Computed values

When the 6H-perovskite Ba$_{3}$InRu$_{2}$O$_{9}$(20$\bar{2}$1) surface is calculated with r²SCAN (remark: may be polar), the surface formation energy is 1.0 J/m2.
We ran r²SCAN+rVV10 on the Rb$_{2}$HgAsI$_{6}$(100) surface (Fm$\bar{3}$m) and found that its surface formation energy is 0.2 J/m2.
We ran r²SCAN on the (20-1) surface of Ba4NdIr3O12 (C2/m) and found that its surface formation energy is 1.0 J/m2.
We ran r²SCAN on the chalcopyrite copper gallium diselenide(111) surface (I$\bar{4}$2d) (remark: may be polar) and found that its surface formation energy is 0.6 J/m2.
We ran r²SCAN on a (001)-oriented surface of manganese platinum selenide MnPt$_{2}$Se$_{6}$ (C2/m) and found that its surface formation energy is 0.2 J/m2.
When the (22-1) surface of Zr5O2N (C2/c) is calculated with r²SCAN, the surface formation energy is 1.8 J/m2.
We ran r²SCAN on a (02$\bar{2}$1)-oriented surface of Mg-Co-Zn compound Mg$_{2}$CoZn$_{3}$ (R$\bar{3}$m) and found that its surface formation energy is 1.2 J/m2.
We ran r²SCAN+rVV10 on the (112) surface of LaAsTe (Pnma) and found that its surface formation energy is 0.8 J/m2.